Computed values

formula & space group & system & functional & remark & result \\
\hline
dried amorphous SiO2, with strained, exposed Si and 1.4 free OH per nm² & - & reaction MoO2Cl2 → MoO2Cl2* (in which the surface's O-Si bond parts) at a full inhibitor layer of (dimethylamino)trimethylsilane (bound by SiMe3(NMe2) → SiC3H9* + C2H6N*; 0.7 per nm²), 1.45 nm² cell & r2SCAN+rVV10 & an unconfirmed saddle; one patch of a glass that a learned potential made; the slab has a lower form & q$_{B}$(reacting Si, TS) from Bader charge analysis 3.34 e; q$_{B}$(reacting Mo, TS) from Bader charge analysis 2.54 e \\
the reaction Al(N(CH3)2)(Me-amd)* → Al(Me-amd)* + N(CH3)2* on Al/Rh-terminated RhAl(110) & - & Me-amd: N,N'-dimethylacetamidinate & harmonic transition-state theory on r2SCAN+rVV10//rev-vdW-DF2 & the same calculation in rev-vdW-DF2 missed its lab check on barriers & 200 °C forward rate constant, log10(k/s⁻¹) 5.1; 300 °C forward rate constant, log10(k/s⁻¹) 6.5; 400 °C forward rate constant, log10(k/s⁻¹) 7.5; lg(k$_{rev}$/s⁻¹) at 300 °C, site-normalised, unit coverages 8.9 \\
gaseous AlCl2(AsH3) & - & name: (arsine)dichloroaluminium & binary-encounter-Bethe (BEB) theory on Hartree-Fock orbitals with an ωB97M-V threshold & not checked against measurements & 50 eV total electron ionisation (EI) cross-section 14.1 Å²; 70 eV total electron ionisation (EI) cross-section 14.3 Å²; 100 eV total electron ionisation (EI) cross-section 13.4 Å²; 200 eV total electron ionisation (EI) cross-section 9.97 Å²; 500 eV total electron ionisation (EI) cross-section 5.57 Å²; 1000 eV total electron ionisation (EI) cross-section 3.30 Å² \\
production of CF$_{3}$⁻ plus GeH$_{3}$ by dissociative attachment of a free electron to vapor-phase GeH$_{3}$(CF$_{3}$) & - & - & B2GP-PLYP-D3(BJ)//ωB97X-D3(BJ) & not checked against measurements & thermochemical onset at 0 K 1.58 eV \\
Si$_{0.5}$Ge$_{0.5}$(100)-2×1 with one H per dimer atom, post-replacement of 6.5 H/nm² with Cl & - & removal of one surface atom as GeCl4(g), A = 1.23 nm² per surface cell & RPBE//r2SCAN+rVV10 & not checked against measurements; an upper bound; one random arrangement of the alloy & energy cost of removal at the easiest site found, with any ligands abstracted from the surface 5.11 eV \\
monoclinic HfO$_{2}$ & P2$_{1}$/c & H interstitial defect neighboring Zr replacing Hf, μ$_{tot}$(q = +1) = 0 μB, μ$_{tot}$(q = 0) = 1 μB & DFT-HSE06 & one charge is never the lowest (negative U) & (+1/0) thermodynamic transition level above the valence band edge 5.14 eV; (+1/0) thermodynamic transition level below the conduction band edge 0.58 eV \\
gaseous GaCl3(PH3) & - & name: trichloro(phosphine)gallium & ωB97M-V//ωB97X-D3(BJ) & not checked against measurements & vertical ionization potential 10.93 eV; adiabatic EA (anion relaxes to weakly associated fragments) 1.45 eV; anion VDE (anion is a weakly bound complex of fragments) 3.38 eV \\
polar Pca2_1 Hf$_{0.5}$Zr$_{0.5}$O$_{2}$(001) slab between the (110) faces of two molybdenum electrodes shorted together & - & 8 cation planes thick, ordered alloy, bcc Mo strained to fit the film, abrupt single-domain model, polarization counted from cubic fluorite, with W in place of all the outermost cations and 1 O added for each outermost cation at its top interface, polarized away from the top interface & RPBE on r2SCAN+rVV10 geometries & the same calculation in HSE06 missed its lab check; the film became distorted at an interface & φ$_{Bn}$ at the interface where P points from the electrode into the film 1.98 eV; E$_{C}$ − E$_{F}$ at the interface that the polarisation points towards 1.30 eV; hole SBH at the interface on the tail side of the polarization vector 2.20 eV; p-type Schottky barrier with polarisation pointing towards the interface 2.88 eV \\
Mo(NH$_{2}$)Cl$_{4}$ adsorbed on the Mo/N-terminated (001) surface of β-Mo$_{2}$N & - & - & rev-vdW-DF2 & this method missed its lab check & E$_{f}$ (vs. Mo(s), HCl(g), NH$_{3}$(g), H$_{2}$(g)) -7.21 eV \\
amorphous oxide of Ga and Zn in the atomic ratio 1:1 & - & Zn atom (bonded to 3 O at 1.88 to 1.99 Å), pristine structure from quench run 2 & HSE06 on r2SCAN geometries & such values missed their lab check; a learned potential made the glass & C_Q (e²qQ/h) of ⁶⁷Zn 44.8 MHz \\
GaN & - & Li replacing Ga, charge 0, spin 1, about Cs symmetry, nucleus: N with 3 Ga at 1.89 to 1.91 Å and 1 Li at 1.91 Å, 3.4 Å from the atom with the most spin, mean of 2 alike & r2SCAN on HSE06 geometries & - & ¹⁴N NQCC -1.70 MHz; ∫(ρ↑ − ρ↓) dV over the atom's Voronoi cell 0.089 electrons \\
hydroxylated m-ZrO$_{2}$($\bar{1}$11) with 4.5 bridging OH/nm² & - & HfCl4 adsorbed on a full inhibitor layer of bis(dimethylamino)dimethylsilane (bound by SiMe2(NMe2)2 + H* → SiC4H12N* + C2H7N; 2.3 per nm²), 1.33 nm² supercell, gas pressure 10 Pa & transition-state theory on ωB97M-V//r2SCAN+rVV10 & not checked against measurements; the reference layer relaxed to a lower form; with estimated vibrations & log₁₀ of the equilibrium fractional surface coverage of the undissociated molecule at 250 °C, reactions excluded -9.5 \\
H-covered Si$_{0.75}$Ge$_{0.25}$(001)-2×1, coherently strained to Si (−1.0% in-plane strain) & - & reaction Ge2H6(g) + H* → GeH3* + GeH4(g) (exchange with a surface group; the molecule's Ge atom gives one of its own H atoms to the leaving group, and takes the surface's) at a surface Si atom, lateral cell area of 2.36 nm² & ωB97M-V//r2SCAN+rVV10 with a CCSD(T) cluster correction & not checked against measurements; one random arrangement of the alloy & adsorption energy before reaction (negative if bound) -0.48 eV; reaction energy from separated reactants to separated products -0.18 eV; reaction energy from separated reactants to adsorbed products, before desorption -0.39 eV; desorption energy of the volatile product 0.21 eV \\
HfCl$_{3}$ & P6$_{3}$/mcm & - & RPBE//rev-vdW-DF2 & has imaginary modes; open d shells are described poorly without a U; only collinear orders in a small cell were searched & net moment m per formula unit 0.13 Bohr magnetons; highest magnetic moment on any atom 0.09 Bohr magnetons \\
dimerized Si(100) (2×1) with a monolayer of F, one on each dimer atom & - & Cl atom (bonded to Si of the surface) of reacted BCl3 (split into BCl2F (with F from the slab, with no bond to the surface) and Cl (on Si)), at a coverage of 0.85/nm² & HSE06 ΔSCF on r2SCAN+rVV10 geometries & its lab check passed, but had no case like this; other products may be lower & Cl 2p3/2 core-level binding energy (CLBE, from the surface's pre-adsorption vacuum level, aligned to one measured peak) 205.20 eV \\
amorphous In-Ga oxide (In:Ga = 3:1) & - & Ga atom (with a share of the trapped electrons; neighbours O at 1.86, 1.88 and 1.94 Å; nearest metal In at 2.66 Å; 1.47 Å from the defect) at an O vacancy (charge 0; the missing O was bonded to 3 In and 1 Ga; nearest metals Ga at 1.5 Å, In at 1.8 Å, In at 2.4 Å, In at 3.3 Å and Ga at 3.3 Å) & HSE06 ΔSCF on r2SCAN geometries & not checked against measurements; a learned potential made the glass & Ga 2p XPS binding energy shift vs. the mean over Ga atoms in the defect-free film -0.40 eV \\
clean cobalt (0001) surface & - & tricarbonyl(trimethylenemethane)ruthenium adsorbed on a full inhibitor layer of ethanol (bound by EtOH → C2H5O* + ½ H2; 5.4 per nm²), 1.47 nm² supercell, gas pressure 10 Pa & transition-state theory on r2SCAN+rVV10 & not checked against measurements; with estimated vibrations & log₁₀ of the equilibrium fractional surface coverage of the undissociated molecule at 250 °C, reactions excluded -10.7 \\
the aqueous cleavage of the Si-N bond of Si(OH)3-NHSiH3 (a cluster model of silicon nitride) by acid hydrolysis with H3O⁺ & - & 3 further explicit waters, etchant at 1 mol/L, associative path & B3LYP-D4/C-PCM & this method missed its lab check; ωB97M-V's Si-N barriers are far below those from measured etch rates & ΔG at 25 °C from the lower to the upper of the two points defining the ωB97M-V barrier 51.9 kJ/mol \\
amorphous In-Ga-Zn oxide (In:Ga:Zn = 1:3:2) & - & O atom (neighbours Ga at 1.85 Å (which has 4 O), Ga at 1.86 Å (4 O), In at 2.30 Å (6 O); 2.38 Å from the defect) at an O vacancy (charge 0; the missing O was bonded to 1 In and 3 Ga; nearest metals Ga at 1.4 Å, Ga at 1.5 Å, Ga at 2.4 Å, In at 2.4 Å and Ga at 3.2 Å), 1 eV broadening, energy scale calibrated to ZnO's measured peak & r2SCAN with half a core hole & not checked against measurements; a learned potential made the glass & maximum cross-section σ$_{max}$ of the 1st of 3 O K-edge absorption peaks 1.26 Mb; σ$_{peak}$ (O K-edge, 2nd of 3 peaks) 0.96 Mb; O K-edge XANES peak cross-section (peak 3 of 3) 0.42 Mb \\
cubic Y$_{2}$O$_{3}$ & - & vacant Y site, charge +2, spin 3/2, on the Y site with 6 O at a mean 2.28 Å, about C2 symmetry, nucleus: Y with 6 O at 2.23 to 2.32 Å, 2.28 Å from the atom with the most spin, mean of 2 alike & PBEsol on HSE06 geometries & the state is in doubt; the ground state is unsure; the isotropic part lacks core polarization & ⁸⁹Y Fermi contact coupling a$_{iso}$ 1.65 MHz; ⁸⁹Y dipolar hyperfine coupling constant T (A∥ = A$_{iso}$ + 2T) -0.29 MHz \\
gaseous MnH2⁺ & - & quintet, rearranged, cation of: manganese dihydride & ωB97X-D3(BJ) & - & zero-point vibrational energy 0.343 eV \\
clean (100) surface of tungsten & - & one impact of a neutral 8 eV He atom, target at 0 K, bombarded at normal incidence, line of incidence 1.21 and 1.58 Å from two W atoms in the top surface plane, depth zero at the highest host atom, negative on the vacuum side & r2SCAN molecular dynamics & one trajectory, not a mean & projectile depth d(t = 24.3 fs) -0.64 angstrom; projectile depth d(t = 28.8 fs) -1.14 angstrom; projectile depth d(t = 32.7 fs) -1.67 angstrom; projectile depth d(t = 36.3 fs) -2.20 angstrom; projectile depth d(t = 43.4 fs) -3.28 angstrom; projectile depth d(t = 47 fs) -3.82 angstrom \\
alpha-Al2O3 & R-3c & Ru on Al's site, net spin 2 μB at charge -3 and 1 μB at charge -4, in a metastable form at charge -3 & DFT-HSE06 & one charge is never the lowest (negative U); an unsure charge correction & generalised configuration coordinate offset ΔQ between the -3 and -4 charge states 9.25 amu^½ Å; maximum atomic displacement between charge states -3 and -4 1.19 angstrom \\
Al(EtCp)(CH3)2 adsorbed on Al-terminated RuAl(100) & - & - & RPBE//rev-vdW-DF2 & the same calculation in rev-vdW-DF2 missed its lab check & adsorption energy (negative values indicate binding) -0.22 eV; formation energy (reference species: Al(s), CH$_{4}$(g), H$_{2}$(g)) 9.12 eV \\
amorphous Si3N4 with 4.3 F and 4.3 NH per nm² & - & (dimethylamino)trimethylsilane adsorbed, 1.16 nm² cell & r2SCAN+rVV10 & not checked against measurements; one patch of a glass that a learned potential made; the slab has a lower form & molecular adsorption energy, E(surface + molecule) − E(surface) − E(molecule) -0.76 eV \\
gas-phase reaction Nb(OMe)5 → Nb(OMe)4 + OMe & - & - & CCSD(T)//PBE0-D3(BJ) & not checked against measurements & reaction enthalpy for bond cleavage at 298 K 388.0 kJ/mol \\
clean copper (111) surface & - & isopropoxodimethylaluminium adsorbed on a full inhibitor layer of acetic acid (bound by AcOH → C2H3O2* + ½ H2; 6.7 per nm²), less one molecule per cell,, 1.48 nm² supercell, gas pressure 10 Pa & transition-state theory on rev-vdW-DF2//r2SCAN+rVV10 & not checked against measurements; with estimated vibrations & log₁₀ of the equilibrium fractional surface coverage of the undissociated molecule at 250 °C, reactions excluded -5.2 \\
an isolated pair of neutral K and Ti atoms & - & lowest electronic state found, relative to the separate atoms & scalar-relativistic r2SCAN & not checked against measurements; r2SCAN's free Ti atom has a configuration that isn't the lowest in CCSD(T) & energy relative to the separated atoms at R = 0.8 Å 195.3 eV; energy relative to the separated atoms at R = 0.9 Å 123.0 eV; energy relative to the separated atoms at R = 1 Å 82.84 eV; energy relative to the separated atoms at R = 1.1 Å 56.97 eV; energy relative to the separated atoms at R = 1.2 Å 38.87 eV; energy relative to the separated atoms at R = 1.3 Å 26.65 eV \\
O-deficient site (V_O) with added N close to the a-Al$_{2}$O$_{3}$/a-In$_{3}$GaZn$_{2}$O$_{8}$ interface & - & 6.7 Å from interface 2 on the amorphous In$_{3}$GaZn$_{2}$O$_{8}$ side & DFT-r2SCAN & one site in one model; one charge is only metastable; the glass itself may hold the carrier; includes a wider rearrangement of the stack; the same calculation in HSE06 missed its lab check & +1/0 trap level above the valence band edge of amorphous In$_{3}$GaZn$_{2}$O$_{8}$ 1.39 eV \\
Mo(CO)(NO)/Mo(111) adsorption system & - & - & r2SCAN+rVV10//rev-vdW-DF2 & the same calculation in rev-vdW-DF2 missed its lab check; some starts fell apart, so it may be short-lived & formation energy with Mo(s), CH$_{4}$(g), H$_{2}$O(g), NH$_{3}$(g) and H$_{2}$(g) as reference species 1.86 eV \\
amorphous InGaZnO4 & - & In atom (bonded to 5 O; 3.40 Å from the defect) at an O vacancy (charge 0; the missing O was bonded to 1 In, 1 Ga and 1 Zn; nearest metals Ga at 1.7 Å, Zn at 1.8 Å, In at 2.4 Å, Zn at 3.2 Å and In at 3.4 Å) & HSE06 on r2SCAN geometries & such values missed their lab check, which had only other elements; a learned potential made the glass & ¹¹⁵In nuclear quadrupole coupling constant (C_Q) 273 MHz \\
the Ir vacancy on fcc Ir(331) & - & ideal cut & DFT-r2SCAN & not checked against measurements & Vineyard pre-exponential factor of the jump rate along [$\bar{1}$10] 40 THz; magnitude of the imaginary frequency at the saddle point, along [$\bar{1}$10] 0.8 THz \\